Computed values

Q: What does r2SCAN give for Li8P2S (space group Immm)?
A: The mean atomic volume is 14 Å^3/atom.

Q: What does r2SCAN give for Sc2MoInC (space group P4/mmm)?
A: The magnitude of C_Q(Mo) is 17.1 MHz, the highest NQR transition frequency for Mo is 5.12 MHz, the V_zz(In) is -3.75 ×10²¹ V/m², the indium electric field gradient (EFG) asymmetry parameter is 0.00, the magnitude of C_Q(In) is 70.1 MHz and the highest NQR transition frequency for In is 11.7 MHz.

Task: estimate the r²SCAN+U result for Fe2V(PO4)3 (space group C2/c).
Answer: total magnetic moment per atom 0.0 Bohr magnetons per atom

Q: What does r²SCAN+U give for Na3FeSiO4(CO3) (space group P21/m)?
A: The effective mass of electrons is 23.00 m_e.

Task: estimate the r²SCAN+U+rVV10 result for Ra2MnCl6 (space group P21/c).
Answer: V_zz(Ra) 7.38 ×10²¹ V/m², radium electric field gradient (EFG) asymmetry parameter 0.78, V_zz(Mn) 2.05 ×10²¹ V/m², manganese electric field gradient (EFG) asymmetry parameter 0.62, magnitude of C_Q(Mn) 16.3 MHz and highest NQR transition frequency for Mn 4.61 MHz

Q: What does r2SCAN give for L21 Fe2TaAl?
A: The Fe–Al nearest-neighbor distance is 2.54 Å and the Fe–Ta nearest-neighbor distance is 2.54 Å.

Task: estimate the r2SCAN result for Mg2Ir3Zn3 (space group Amm2).
Answer: 450 nm reflectance 48 %, 550 nm reflectance 52 %, 633 nm reflectance 54 % and 650 nm reflectance 55 %

Task: estimate the r2SCAN result for SrLaPd2 (space group Amm2).
Answer: mean imaginary part of the interband dielectric function from 800 to 2500 nm 19